| Compound | Case | Functional | Remark | ¹¹⁵In C_Q [MHz] | η (EFG) |
|---|---|---|---|---|---|
| a-InGaZnO₄ | In atom (with a share of the trapped electrons; neighbours O at 2.17, 2.19, 2.26, 2.30 and 2.31 Å; nearest metal In at 2.97 Å; 3.21 Å from the defect) at interstitial H (charge -1; as a hydroxyl; nearest metals Ga at 2.5 Å, Ga at 2.5 Å, Ga at 2.8 Å, Ga at 2.9 Å and In at 3.0 Å) | HSE06 on r2SCAN geometries | such values missed their lab check, which had only other elements; a learned potential made the glass; metals trap two of the electrons, and in HSE06 such forms are almost never as stable as charge +1; includes a lasting rearrangement of the glass | 131 | 0.21 |